CsCl-type ScZn, r2SCAN structure by LAK => ballistic conductance per unit area across the (001) plane 0.630 ×10¹⁵ S/m², ballistic conductance per unit area across the (110) plane 0.716 ×10¹⁵ S/m², ballistic conductance per unit area across the (111) plane 0.737 ×10¹⁵ S/m²
beta-Ga2O3 (C2/m), Cu on Ga's site, charge +1, spin 3/2, on the Ga site with 6 O at a mean 2.00 Å, about Cs symmetry, nucleus: Ga with 4 O at 1.82 to 1.89 Å, 3.4 Å from the atom with the most spin, mean of 2 alike by DD-PBE0 on HSE06 geometries (remark: the isotropic part lacks core polarization) => isotropic hyperfine parameter a(⁶⁹Ga) -15.7 MHz, ⁶⁹Ga anisotropic hyperfine parameter b (A∥ = a + 2b) 0.61 MHz
amorphous SiO2 with 4.1 OH per nm², reaction O-H* + HfCl4 → O-HfCl3* + HCl at a full inhibitor layer of trimethoxy(propyl)silane (bound by Si(nPr)(OMe)3 + H* → SiC5H13O2* + CH4O; 2.8 per nm²), less one molecule per cell,, 1.45 nm² cell by r2SCAN+rVV10 (remark: not checked against measurements; one patch of a glass that a learned potential made; the separated products may be too high; the slab has a lower form) => reaction energy to the fully separated products, referenced to the separated reactants -0.79 eV
CO adsorbate on a clean GaN(10-10) substrate, coverage 1.01 per nm², intact by HSE06-D3//r2SCAN+rVV10 (remark: not checked against measurements) => binding energy to the surface (negative if bound) -0.71 eV
an isolated pair of neutral P atoms, lowest electronic state found, relative to the separate atoms by scalar-relativistic PBE0 (remark: not checked against measurements) => interaction energy at a separation of 1.5 Å 0.409 eV, interaction energy at a separation of 1.6 Å -2.437 eV, interaction energy at a separation of 1.8 Å -4.691 eV
an O vacancy near the interface of amorphous Al2O3 on amorphous SiO2, 4.5 Å into the amorphous SiO2 from interface 2, at a site bonded to 2 Si by HISS (remark: one site in one model; not converged with the cell's size; the same calculation in HSE06 missed its lab check) => Fermi level above the amorphous Al2O3 VBM at which charge states +2 and 0 have equal formation energy 3.68 eV
transition state of the gas-phase reaction HfCpCl3 + Si(OCH3)(OSiH3)3 → Hf(OSi(OSiH3)3)Cl3 + cyclo[CH(CH3)CHCHCHCH], singlet path; second reactant: a molecular model of a methoxy group; surface modeled: silica by ωB97X-D3(BJ) (remark: another of the model's groups binds in the highest saddle, which may lie too low) => magnitude of the imaginary vibrational frequency 628 1/cm, r(Hf–O) for the extra bond linking the two reactants 2.29 Å, Hf–O Mayer BO (additional inter-reactant bond) 0.33, length of the additional C–C bond between the two reactants 2.58 Å, Mayer bond order (MBO) of the additional C···C interaction between the reactants 0.13, net charge of the first reactant fragment from Hirshfeld population analysis -0.16 e
one Mg atom on free-standing nanoporous graphene with a F-terminated one-ring pore (6 C atoms removed, 6 rim atoms each bonded to one F) by r2SCAN+rVV10 (remark: not checked against measurements; a lower state that displaces an atom of the sheet isn't counted) => energy barrier for passing through the monolayer from its lowest-energy site 1.34 eV
w-Al0.75Sc0.25N with Zn at 18.8% of the metal sites and charge-balancing vacancies at 6.25% of the N sites, stress-free, one quasi-random Al27Sc12Zn9N45 cell, single domain by r2SCAN+rVV10 (remark: this method missed its lab check) => piezoelectric tensor component d33 20.5 pm/V, piezoelectric tensor component d31 -7.2 pm/V, piezoelectric tensor component d15 -2.7 pm/V, d33,f with in-plane substrate clamping, along c 11.87 pm/V
orthorhombic (Pca2_1) HfO2(001) ferroelectric capacitor with Mo(110) electrodes at zero bias, 6 cation planes thick, bcc Mo strained to fit the film, abrupt single-domain model, polarization counted from cubic fluorite by r2SCAN+rVV10 (remark: not checked against measurements; the film is so thin that its interfaces distort its middle) => E⊥ in the film (normal to the film plane, negative if opposing P) 1.6 MV/cm
gaseous Ir(CO)(N2), name: carbonyl(dinitrogen)iridium by binary-encounter-Bethe (BEB) theory on Hartree-Fock orbitals with an ωB97M-V threshold (remark: not checked against measurements; Hartree-Fock's electronic state may differ from DFT's) => ⟨σ_ion v⟩ for Maxwellian electrons at kT_e = 2 eV 5e-16 m³/s, ⟨σ_ion v⟩ for Maxwellian electrons at kT_e = 3 eV 3.3e-15 m³/s, ⟨σ_ion v⟩ for Maxwellian electrons at kT_e = 5 eV 1.8e-14 m³/s, ⟨σ_ion v⟩ for Maxwellian electrons at kT_e = 10 eV 8.2e-14 m³/s
freestanding HfO2 membrane with (101) faces and 8 cation layers, derived from the polar oIII polymorph (Pca2_1), polar axis c, with 1 × (NH2⁻ added on the positive face and H⁺ added on the negative face) per 36 Å² cell by r2SCAN+rVV10 (remark: not checked against measurements) => average Bader charge per cation in cation layer 7 from the P+ surface 2.66 e, average Bader charge per cation in cation layer 8 from the P+ surface 2.60 e